Computed values

W [Pm-3n] by LAK => density of states within about 0.4 eV of the Fermi level 0.339 states/eV per atom
AgCu3Al6 [P3m1] by HSE06 hybrid DFT => density of states within about 0.4 eV of the Fermi level 0.227 states/eV per atom